We ran r2SCAN meta-GGA on BeZn₂CdSeTe₃ (Pm, monoclinic) (pressurized to 8 GPa) and found that its first-shell Be bond distance (max.) is 2.395 Å and its relative volume change is -11.22 %. When ZnSnSSe (Cm, monoclinic) is calculated with r2SCAN meta-GGA, the static dielectric constant κ is 10.